First-principles data

formula, space group, method, result
LaRu2Al2B, P4/mmm, r2SCAN meta-GGA, shear modulus 99 GPa; Young's modulus 240 GPa
Rb2S7Sb4, P2_1/c, HSEsol, calculated least direct gap 1.86 eV; calculated band gap with spin-orbit coupling 1.77 eV; density 4.03 g/cm³; energy above competing phases 1 meV/atom
As2Li2Ti, P-3m1, r2SCAN+rVV10, net magnetic moment 0.00 μB per atom
FeAsS, P21/c, r2SCAN meta-GGA, shear modulus 130 GPa; Young's modulus 304 GPa